DFT results

[BEEF-vdW on rescaled rev-vdW-DF2 geometries] oxygen in-diffusion at Cu(100), the most weakly bound atom of an adsorbed layer of 5.1 O atoms/nm² (3 per cell), with the others left on the surface, from its most stable site up to 2.15 Å deep to that 2.15 to 4.3 Å deep (remark: not checked against measurements; not the effective barrier, as the route passes a lower minimum that would trap the atom): energy of the saddle point relative to the starting site, without zero-point energy = 0.80 eV
[rev-vdW-DF2] inward hopping of H atoms at the NiSi(111) surface with Ni/Si termination, axes b < a < c, the most weakly bound atom of an adsorbed layer of 10.4 H atoms/nm² (8 per cell), with the others left on the surface, from its most stable site up to 2.15 Å deep to that 2.15 to 4.3 Å deep (remark: not checked against measurements; not the effective barrier, as the route passes a lower minimum that would trap the atom): energy of the saddle point relative to the starting site, without zero-point energy = 0.74 eV
[BEEF-vdW on rescaled rev-vdW-DF2 geometries] O diffusion from a deeper to a shallower site at Al/Ir-terminated IrAl(110), the most weakly bound atom of an adsorbed layer of 9.8 O atoms/nm² (5 per cell), with the others left on the surface, from its most stable site 2.15 to 4.3 Å deep to that up to 2.15 Å deep (remark: not checked against measurements; a whole plane shifted sideways, so it may depend on the slab's size; metastable, as a structure with a displaced host atom lies lower; a lower minimum on the inner side makes the barrier from there higher; the saddle leads to a state with a displaced host atom; not the effective barrier, as the route passes a lower minimum that would trap the atom): energy of the saddle point relative to the starting site, without zero-point energy = 0.64 eV